Simulation summary

formula, system, functional, remark, electron work function (EWF) with adsorbate [eV]
"Mo(110)-(2×1)-O (θ = 1/2, 3-fold hollow sites)", "reacted Hf(OtBu)4 (split into C12H27HfO3 (on O) and C4H9O (on Mo)), coverage 0.55 per nm²", r2SCAN on r2SCAN+rVV10 geometries, other products may be lower, 4.23